Simulation summary

We ran PET-OMat-S (machine-learned potential) on LuScTe2 in P-3m1 and found that its G_VRH is 24.53 GPa, its polycrystalline Young's modulus (Hill) is 65.17 GPa, its elastic modulus C11 is 81.32 GPa, its elastic modulus C12 is 45.80 GPa, its elastic modulus C13 is 59.32 GPa and its elastic modulus C33 is 82.66 GPa.
When tetragonal Al3NiFe2 in P4/mmm, no. 123 is calculated with PET-OMat-S (machine-learned potential), the G_VRH is 89.78 GPa, the polycrystalline Young's modulus (Hill) is 228.2 GPa, the elastic modulus C11 is 227.8 GPa, the elastic modulus C12 is 145.5 GPa, the elastic modulus C13 is 123.1 GPa and the elastic modulus C33 is 257.8 GPa.
When monoclinic SnMgAg2Se2Te2 in C2, no. 5 is calculated with PET-OMat-S (machine-learned potential), the G_VRH is 12.95 GPa, the polycrystalline Young's modulus (Hill) is 34.98 GPa, the ν (Hill average) is 0.350, the polycrystalline P-wave velocity is 3.307 km/s, the polycrystalline transverse sound velocity is 1.588 km/s and the elastic Debye temperature θD is 168.9 K.
We ran MACE-MPA-0 (machine-learned potential) on tetragonal InMnTi2 in P4/mmm, no. 123 (remark: doubtful: it relaxed to a cell whose proportions differ from the given one's by over 8%) and found that its G_VRH is 32.27 GPa, its polycrystalline Young's modulus (Hill) is 87.53 GPa, its elastic modulus C11 is 193.7 GPa, its elastic modulus C12 is 37.40 GPa, its elastic modulus C13 is 89.19 GPa and its elastic modulus C33 is 107.8 GPa.
We ran SevenNet-0 (machine-learned potential) on tetragonal Au8Mo in I4/mmm, no. 139 and found that its G_VRH is 11.52 GPa, its polycrystalline Young's modulus (Hill) is 33.64 GPa, its elastic modulus C11 is 147.6 GPa, its elastic modulus C12 is 140.6 GPa, its elastic modulus C13 is 135.9 GPa and its elastic modulus C33 is 153.6 GPa.
When Ti5WC2 in Pm is calculated with PET-OMat-S (machine-learned potential), the G_VRH is 58.54 GPa, the polycrystalline Young's modulus (Hill) is 154.8 GPa, the ν (Hill average) is 0.322, the polycrystalline P-wave velocity is 5.848 km/s, the polycrystalline transverse sound velocity is 2.994 km/s and the elastic Debye temperature θD is 412.2 K.
We ran PET-OMat-S (machine-learned potential) on tetragonal Al4VCr3 in P4/mmm, no. 123 and found that its G_VRH is 61.51 GPa, its polycrystalline Young's modulus (Hill) is 155.6 GPa, its elastic modulus C11 is 154.6 GPa, its elastic modulus C12 is 77.26 GPa, its elastic modulus C13 is 97.97 GPa and its elastic modulus C33 is 137.6 GPa.
When hexagonal VNbCs2S4 in P-6m2, no. 187 is calculated with DFT (PBEsol), the G_VRH is 46.85 GPa, the polycrystalline Young's modulus (Hill) is 116.0 GPa, the elastic modulus C11 is 133.4 GPa, the elastic modulus C12 is 47.95 GPa, the elastic modulus C13 is 32.36 GPa and the elastic modulus C33 is 171.3 GPa.